Simulation summary

ScTeCl (C2/m, No. 12) was studied in r2SCAN+rVV10, where its minimum optical vibrational frequency equals 43 cm-1 and its maximum phonon frequency ω_max at Γ (with NAC) equals 326 cm-1.